First-principles data

Task: estimate the r²SCAN on r²SCAN+rVV10 geometries result for a surface Ru atom (bonded to H, O and 9 Ru, and to C of the adsorbate; 1.1 Å below the adsorbate-free surface's top heavy atom) beside the adsorbed product of the step Ru(EtCp)2 → C14H17Ru* + H* (Ru(EtCp)2 dissociates at a C-H bond of an ethyl's CH3) on Ru(0001) surface with a 1/4 ML p(2×2) oxygen adlayer in hcp hollow sites (adsorbed at an areal density of 0.99/nm²) (remark: the product may have lower forms).
Answer: Q_Bader of Ru (ground state) 0.34 e and Bader atomic charge q(Ru) in the core-hole final state, hole charge counted 0.01 e

Task: estimate the r²SCAN+rVV10 result for isolated Ru atom on defective free-standing ML 1H-MoTe2 (one V_Te, upper Te sublayer) (relaxed adsorption configuration, approached from below).
Answer: Ru Bader charge -0.10 e, Hirshfeld spin population of Ru, N↑ − N↓ 1.28 Bohr magnetons, total magnetization 2 Bohr magnetons, shortest Ru–Te distance d_min 2.49 Å and shortest Ru–Mo distance d_min 2.75 Å

Task: estimate the r²SCAN on r²SCAN+rVV10 geometries result for a surface Ru atom (bonded to 6 Al and 4 Ru, and to 2 C of the adsorbate; 0.2 Å above the adsorbate-free surface's top heavy atom; one of 2 alike) beside intact adsorbed (benzene)(1,3-cyclohexadiene)ruthenium on clean RuAl(110) surface (adsorbed at an areal density of 1.00/nm²) (remark: partly dissociated, with a bond stretched by over 18%; at best metastable, as a reacted form is lower).
Answer: Q_Bader of Ru (ground state) -1.26 e and Bader atomic charge q(Ru) in the core-hole final state, hole charge counted -1.19 e

Task: estimate the DFT (r2SCAN) result for an extra Ru atom in phosphosilicate glass with one P to eight Si (charge 0, mean over cells) (remark: the glass is a bond-switching model).
Answer: q_Bader(Ru) at the migration saddle 0.18 e, total magnetic moment at the transition state of migration 2 Bohr magnetons, shortest interatomic distance to Ru at the migration transition state 2.15 Å and elastic strain energy of the glass network at the migration transition state 0.51 eV

Q: What does DFT (r2SCAN) give for substitutional ruthenium in Mo in Im-3m?
A: The net Bader charge of ruthenium is -0.86 e, the Ru site moment, m(Ru) is 0.0 Bohr magnetons, the Ω_rel is -1.9 Å3 and the closest Ru-Mo contact is 2.74 Å.

Task: estimate the DFT (r2SCAN) result for Ru_i in amorphous TiO2 (charge state +2, averaged over the lowest-energy site in each cell) (remark: a learned potential made the glass).
Answer: Ru Bader charge 1.32 e and total magnetization 0 Bohr magnetons

Task: estimate the DFT (r2SCAN) result for ruthenium hopping between interstitial positions in TaSi2 in P6222.
Answer: net atomic charge of Ru from Bader analysis, lowest-energy state -2.52 e, Ru magnetic moment in the lowest-energy configuration 0.0 Bohr magnetons, relaxation volume in the lowest-energy state 21.6 Å3, d_min(Ru-Si) in the lowest-energy configuration 2.19 Å and d_min(Ru-Ta) in the lowest-energy configuration 2.73 Å

Q: What does DFT (r2SCAN) give for an extra Ru atom in fluorosilicate glass (SiOF) with 7% F (charge state +3, averaged over the lowest-energy site in each cell) (remark: the glass is a bond-switching model)?
A: The Ru Bader charge is 1.62 e and the total magnetization is 1.7 Bohr magnetons.

Task: estimate the r²SCAN on r²SCAN+rVV10 geometries result for a Ru atom (bonded to 10 C) of gaseous (2,4-dimethylpentadienyl)(ethylcyclopentadienyl)ruthenium (Ru(EtCp)(dmpd)) (single molecule in vacuum).
Answer: Q_Bader of Ru (ground state) 0.66 e and Bader atomic charge q(Ru) in the core-hole final state, hole charge counted 0.38 e

Task: estimate the DFT (r2SCAN) result for ruthenium hopping between interstitial positions in V2N in P-31m.
Answer: net atomic charge of Ru from Bader analysis, lowest-energy state -1.47 e, Ru magnetic moment in the lowest-energy configuration 0.0 Bohr magnetons, relaxation volume in the lowest-energy state 18.4 Å3 and d_min(Ru-V) in the lowest-energy configuration 2.13 Å

Q: What does r²SCAN+rVV10 give for single Ru atom on freestanding 1H-phase WSe2 monolayer with both Se atoms removed from each of two neighbouring columns (where the adatom comes to rest)?
A: The Ru Bader charge is -0.19 e, the Hirshfeld spin population of Ru, N↑ − N↓ is 1.69 Bohr magnetons, the total magnetization is 2 Bohr magnetons, the shortest Ru–W distance d_min is 2.46 Å and the shortest Ru–Se distance d_min is 2.64 Å.

Q: What does DFT (r2SCAN) give for interstitial Ru in a-SiCN:H with 39 at.% H (0 charge state, average over supercells) (remark: the glass is a bond-switching model)?
A: The Q_Bader(Ru) at the initial minimum of the migration path is -0.34 e, the net spin moment at the initial site of the migration path is 0 Bohr magnetons, the d_min(Ru–X), X = any atom, migration initial state is 1.60 Å and the network deformation energy of the glass in the initial configuration of the diffusion hop is 5.67 eV.

Task: estimate the DFT (r2SCAN) result for Ru solute atom at an Ta lattice site, coherent TB on (112), in Ta in Im-3m (after a lateral shift from the ideal structure).
Answer: ruthenium Bader net charge at the nearest site to the fault plane -1.39 e, shortest interatomic distance from Ru at the site adjacent to the fault plane (closest site) 2.728 Å, net atomic charge of Ru from Bader analysis, far from the fault -1.45 e, shortest bond length of Ru in the bulk-like region away from the fault 2.792 Å and relaxation volume far from the fault -5.5 Å3

Task: estimate the r²SCAN+rVV10 result for one Ru atom on free-standing monolayer h-BN with a six-atom hole (one ring) (where it lands).
Answer: Ru Bader charge 0.53 e, Hirshfeld spin population of Ru, N↑ − N↓ 2.29 Bohr magnetons, total magnetization 2 Bohr magnetons, shortest Ru–B distance d_min 2.05 Å and shortest Ru–N distance d_min 2.19 Å

Q: What does DFT (r2SCAN) give for an extra Ru atom in amorphous silicon oxycarbide with 9% C and no H (charge +3, mean over cells' lowest sites) (remark: the glass is a bond-switching model)?
A: The Ru Bader charge is 0.47 e and the total magnetization is 1 Bohr magnetons.

Q: What does DFT (r2SCAN) give for ruthenium hopping between interstitial positions in TiB2 in P6/mmm?
A: The Bader charge on Ru at the saddle point is -0.57 e, the m_Ru at the TS is 0.0 Bohr magnetons, the relaxation volume ΔV_rel at the transition state is 23.7 Å3, the shortest Ru-Ti interatomic distance at the saddle point is 1.93 Å and the shortest Ru-B interatomic distance at the saddle point is 2.07 Å.

Task: estimate the r²SCAN+rVV10 result for one Ru adatom on free-standing graphene with an isolated C vacancy at a biaxial tensile strain of 2% (where the adatom comes to rest).
Answer: Ru Bader charge 0.64 e, Hirshfeld spin population of Ru, N↑ − N↓ 0.00 Bohr magnetons, total magnetization 0 Bohr magnetons and shortest Ru–C distance d_min 1.87 Å

Q: What does r²SCAN+rVV10 give for single Ru atom on freestanding 1T-PtSe2 monolayer with two Se vacancies at nearest sites on opposite faces (where the adatom comes to rest)?
A: The Ru Bader charge is 0.44 e, the Hirshfeld spin population of Ru, N↑ − N↓ is 1.95 Bohr magnetons, the total magnetization is 2 Bohr magnetons and the shortest Ru–Pt distance d_min is 2.50 Å.

Q: What does r²SCAN on r²SCAN+rVV10 geometries give for a Ru atom (in C5H5Ru; bonded to 5 C, and to 2 O of the surface) of the adsorbed product of the step O-H* + RuCp2 → O-Ru(C5H5)* + CpH on α-cristobalite SiO2(101) with 4.9 single silanols per nm² (coverage 0.61 per nm²) (remark: the product may have lower forms)?
A: The Q_Bader of Ru (ground state) is 0.80 e, the Bader atomic charge q(Ru) in the core-hole final state, hole charge counted is 0.68 e and the increase in the adsorbate's Bader electron population with the core hole (an overestimate of the charge transfer) is 0.27.

Task: estimate the DFT (r2SCAN) result for Ru_i in amorphous HfSiO4 (charge state -1, averaged over the lowest-energy site in each cell) (remark: a learned potential made the glass).
Answer: Ru Bader charge -0.12 e and total magnetization 1 Bohr magnetons

Q: What does rev-vdW-DF2 give for Ru/1H-TaS2 free-standing monolayer with one S2 double vacancy, both S atoms of a column removed (one Ru atom) (where the adatom comes to rest)?
A: The Ru Bader charge is -0.73 e, the Hirshfeld spin population of Ru, N↑ − N↓ is 0.00 Bohr magnetons, the total magnetization is 0 Bohr magnetons and the shortest Ru–Ta distance d_min is 2.41 Å.

Task: estimate the r²SCAN+rVV10 result for Ru (single atom) / free-standing pristine 1L 1H-MoSe2 (where the adatom comes to rest).
Answer: Ru Bader charge 0.23 e, Hirshfeld spin population of Ru, N↑ − N↓ 1.35 Bohr magnetons, total magnetization 2 Bohr magnetons, shortest Ru–Se distance d_min 2.35 Å and shortest Ru–Mo distance d_min 2.75 Å

Q: What does DFT (r2SCAN) give for an extra Ru atom in amorphous Al3O3N (charge +2, mean over cells' lowest sites) (remark: a learned potential made the glass)?
A: The Ru Bader charge is 0.78 e and the total magnetization is 2 Bohr magnetons.

Task: estimate the DFT (r2SCAN) result for Ru_Rh at the (111) intrinsic stacking fault in Rh in Fm-3m.
Answer: ruthenium Bader net charge at the nearest site to the fault plane 0.23 e, shortest interatomic distance from Ru at the site adjacent to the fault plane (closest site) 2.667 Å, net atomic charge of Ru from Bader analysis, far from the fault 0.24 e, shortest bond length of Ru in the bulk-like region away from the fault 2.673 Å and relaxation volume far from the fault -0.3 Å3

Task: estimate the DFT (r2SCAN) result for ruthenium in an interstitial position in monoclinic HfO2 (charge 0, atom: Ru with 4 O at 2.08 to 2.11 Å and 3 Hf at 2.46 to 2.84 Å, part of the defect).
Answer: QTAIM atomic charge of Ru in the ground state 0.25 e

Task: estimate the DFT (r2SCAN) result for Ru_i in amorphous Ta50Si20N30 (starting positions at the largest voids, after relaxation, mean over sites) (remark: a learned potential made the glass).
Answer: net atomic charge of Ru at its resting site from Bader analysis -0.92 e, V_Bader(Ru) at the energy minimum 18.6 Å3, on-site magnetic moment of ruthenium in its relaxed configuration 0.0 Bohr magnetons and distance from Ru to its nearest neighbor at rest 2.24 Å